Calculated properties

Crystal	Symmetry	Case	Theory	Remark	ΔE_f [eV per atom]	expt.
Li3TlTe2Se	P4/mmm, #123	-	PBEsol	-	-0.54	-
Hf2PbSi3N8	Pm, #6	-	SevenNet-l3i5 (machine-learned potential)	-	-0.75	-
In5B2AlP8	Pm, #6	-	PET-OMAD-S (machine-learned potential)	-	-0.07	-
SnSiO4	Cmmm, #65	-	MACE-MPA-0 (machine-learned potential)	-	-2.18	-
Sn3S5Se	Cm, #8	two-dimensional (2D) nanosheet, 1-layer slab	PET-OMat-S+D3(BJ) (machine-learned potential)	-	-0.44	-
Pd2HgTe3	P-3m1	-	PW91	-	-0.27	-
ReWMo2P4As4	P1, #1	-	PBEsol	-	-0.32	-
ReAg2Cl6	R-3, #148	-	SevenNet-l3i5 (machine-learned potential)	doubtful: it includes the strain energy of another functional's geometry	-0.56	-
Ca6As3BrCl2	P31m, #157	-	PBEsol	-	-1.62	-
Li4CaPbTa4O14	Cmmm, #65	-	PBE	doubtful: it includes the strain energy of another functional's geometry	-2.58	-
MoSTe	P-3m1, #164	two-dimensional (2D) nanosheet, 1-layer slab	PET-MAD-S 1.6+D3(BJ) (machine-learned potential)	-	-0.52	-
Hf2ZrSSe5	Cm, #8	two-dimensional (2D) nanosheet, 1-layer slab	r²SCAN+D3(BJ)	-	-1.54	-
Tl3NS3	R3m, #160	-	PET-MAD-S 1.6 (machine-learned potential)	-	0.01	-
CdCuS2	P3m1, #156	-	PBEsol	-	-0.34	-
NbWTi2O8	Immm, #71	-	PBEsol	-	-2.72	-
α-germanium selenide	-	-	LDA	doubtful: it includes the strain energy of another functional's geometry	-0.25	formation enthalpy -50.3 kJ/mol (298.15 K)
WMoS4	Cm, #8	two-dimensional (2D) nanosheet, 1-layer slab	MACE-MPA-0+D3(BJ) (machine-learned potential)	-	-0.88	-
MgCd2Hg3O6	Cm, #8	-	PBE+D4	doubtful: it includes the strain energy of another functional's geometry	-0.91	-
Sr2SnBiP2	P4mm, #99	-	r²SCAN	-	-0.82	-
W3MoS4TeSe3	Pm, #6	-	rev-vdW-DF2	-	-0.70	-
GeTiO3	R-3, #148	-	LDA	-	-2.55	-
TiGeO4	Pmn21	-	PBE	doubtful: it includes the strain energy of another functional's geometry	-2.29	-
LuTiN2	P4/mmm, #123	-	MACE-MPA-0 (machine-learned potential)	-	-1.73	-
SrCaMo2O8	I-4	-	r²SCAN	doubtful: it includes the strain energy of another functional's geometry	-2.79	-